DFT results

Q: What does r2SCAN give for Hf₂Pb₂N (space group P-3m1)?
A: The bulk elastic modulus is 54 GPa.

Task: estimate the r2SCAN result for NaAgAu2Hf2O6 (space group C2/m).
Answer: bulk elastic modulus 107 GPa